amorphous oxide with a metal composition of In:Ga:Zn = 3:1:2, In atom (bonded to 5 O; 3.40 Å from the defect) at an O vacancy holding one H (charge +1; as H on metal; the missing O was bonded to 2 In, 1 Ga and 1 Zn; nearest metals Zn at 1.8 Å, In at 2.0 Å, In at 2.1 Å, Ga at 2.8 Å and Ga at 3.5 Å)
functional: LAK on r²SCAN geometries
remark: such values missed their lab check, which had only other elements; a learned potential made the glass
¹¹⁵In quadrupolar coupling constant C_Q: -265 MHz

sapphire (Al2O3), Cu at an interstitial site, charge +3, spin 1, about S6 symmetry, nucleus: Al with 6 O at 1.80 to 1.98 Å, 2.28 Å from the atom with the most spin, mean of 2 alike
functional: DD-PBE0 on HSE06 geometries
²⁷Al C_Q: -0.69 MHz
Voronoi atomic spin population ρ: -0.007 electrons

InAs, N substitutional on As, charge state q = 0
functional: PBEsol
remark: the host's gap nearly or wholly closes in this functional
on-site IFC of N (isotropic): 9.8 eV/Å²

clean C54 TiSi2(001) surface, surface Ti atom (bonded to 8 Si, and to C of the adsorbate; level with the adsorbate-free surface's top heavy atom) beside intact adsorbed C2H6, 0.64 nm⁻² coverage
functional: PBEsol ΔSCF on r²SCAN+rVV10 geometries
remark: its lab check passed, but had no case like this; the thin slab distorts; the surface is metastable, as it has a lower form
Ti 2p3/2 BE shift from the substrate signal: 0.50 eV